Calculated properties

| crystal | space group | case | functional | remark | result |
|---|---|---|---|---|---|
| reaction of ReF6 with HCl to form ReClF5 and HF in the gas phase | - | - | PW6B95-D3(BJ)//ωB97X-D3(BJ) | the same calculation in ωB97M-V missed its lab check on transition metals' reaction enthalpies; strong spin-orbit coupling is left out | enthalpy of reaction at 298 K 4.2 kJ mol⁻¹ |
| reaction SiH3Cl* → SiH2Cl* + H* on Si-terminated IrSi(011) (axes b < a < c) precovered with 2.5 CH2CHCH2 per nm² | - | cell cross-section 1.57 nm^2 | optB88-vdW//rev-vdW-DF2 | not checked against measurements | reaction energy for separately adsorbed reactants and products -1.84 eV |
| aqueous cleavage of the Si-O bond of Si(OSiH3)3-OH (a cluster model of SiO2) by OH⁻ with N(CH3)4⁺ | - | extra explicit H2O: 3, etchant: 1 mol/L, preassociated, mechanism: associative | ωB97M-V/SMD//B3LYP-D4 | this method missed its lab check | largest free energy barrier at 25 °C measured from the reactants or any preceding minimum 64.5 kJ mol⁻¹; log10 of the per-bond transition state theory rate in s⁻¹ at 25 °C with 1 M preformed etchant complex 1.5 |
| amorphous phase of In-Ga-Zn-O with 10:1:1 cation stoichiometry | - | In atom (neighbours O at 2.10, 2.15, 2.19, 2.29, 2.31 and 2.37 Å; nearest metal In at 3.32 Å), quenched sample no. 6, free of defects | LAK ΔSCF on r2SCAN geometries | not checked against measurements; a learned potential made the glass | In 3d BE shift vs. mean In BE of the defect-free film 0.14 eV |
| SiC | P63mc | As on Si's site at the Si core of the basal 90° Shockley partial, 4H polytype, Burgers vector 1/3⟨1-100⟩, line along ⟨11-20⟩, glide plane (0001), core structure: glide set, with the double-period reconstruction, one defect per 12.3 Å of line | r2SCAN | - | shortest interatomic distance from As in the bulk crystal (charge state +1) 1.92 angstrom; q_Löwdin(As), bulk, defect charge +1 1.20 e |
| gaseous VO(OH)3 | - | name: trihydroxooxovanadium | G0W0@ωB97X-D3(BJ)//ωB97X-D3(BJ) | not checked against measurements | ionisation energy of occupied level 1, counted from the highest, degenerate levels grouped 11.6 eV; ionisation energy of occupied level 2, counted from the highest, degenerate levels grouped 12.3 eV; ionisation energy of occupied level 3, counted from the highest, degenerate levels grouped 12.7 eV; ionisation energy of occupied level 4, counted from the highest, degenerate levels grouped 13.1 eV; ionisation energy of occupied level 5, counted from the highest, degenerate levels grouped 13.8 eV; ionisation energy of occupied level 6, counted from the highest, degenerate levels grouped 14.2 eV |
| a-InGaZnO4 (cooling rate 3 K/ps) | - | O atom (of a hydroxyl; neighbours Zn at 2.05 Å (which has 5 O), Zn at 2.08 Å (5 O), In at 2.34 Å (5 O); H at 0.973 Å; 0.97 Å from the defect) at interstitial H (charge +1; as a hydroxyl; nearest metals Zn at 2.5 Å, Zn at 2.6 Å, In at 2.7 Å, Zn at 2.9 Å and Zn at 3.0 Å), broadened by 1 eV, energy scale aligned to the experimental peak of ZnO | LAK with a full core hole on r2SCAN geometries | such values missed their lab check; a learned potential made the glass | onset energy of the oxygen K-edge NEXAFS spectrum at the 0.25 Mb level 533.26 eV; spectral centroid Ec of the oxygen K-edge absorption in the range 528 to 548 eV 539.11 eV; O K-edge XAS peak position (1st of 2 peaks) 536.5 eV; O K-edge absorption peak energy (2nd of 2 peaks) 544.6 eV |
| m-HfO2 | - | Ir_Hf, charge +2, spin 3/2, about C1 symmetry, nucleus: Hf with 7 O at 2.02 to 2.40 Å, 3.39 Å from the atom with the most spin | r2SCAN on HSE06 geometries | hardly checked against measurements for such a metal; the ground state is unsure; the isotropic part lacks core polarization | isotropic hyperfine coupling constant of ¹⁷⁷Hf 5.33 MHz; ¹⁷⁷Hf anisotropic hyperfine parameter b (A∥ = a + 2b) 0.64 MHz |
| gas-phase dissociative ionization e⁻ + Sc(OH)(OiPr)2 → Sc(OH)(OiPr)⁺ + OiPr + 2 e⁻ | - | - | B2GP-PLYP-D3(BJ)//ωB97X-D3(BJ) | not checked against measurements | thermochemical onset at 0 K 10.81 eV |
| AlRh | No. 221 | Mo_Rh, Δμi ≤ 0 and vacancy E_f ≥ 0 as the only bounds on the rich limits, no limits from other compounds | optB86b-vdW on r2SCAN geometries | not checked against measurements | dissolution energy of Mo from bulk Mo (Rh-rich) 1.94 eV; dissolution energy of Mo from bulk Mo (Al-rich) 0.21 eV |
| surface reaction NH3* → NH2* + H* over Ru(0001) at a Me-amd coverage of 1.9 per nm² | - | 1.59 nm² cell, Me-amd: N,N'-dimethylacetamidinate | RPBE//rev-vdW-DF2 | the clean surface's cell may differ in width | change in apparent activation energy relative to the clean surface, both measured from the gas phase 0.22 eV |
| electron-attachment-induced ligand dissociation of gaseous SiCl2(py) into SiCl2⁻ and py | - | py: pyridine | CCSD(T)//ωB97X-D3(BJ) | not checked against measurements | thermochemical onset at 0 K -0.12 eV |